First-principles data

tetragonal HZO (space group P-4m2, No. 115) | LAK (remark: doubtful: it includes the strain energy of another functional's geometry) | configurational energy (Pmmn ordering taken as zero): 0.042 meV/atom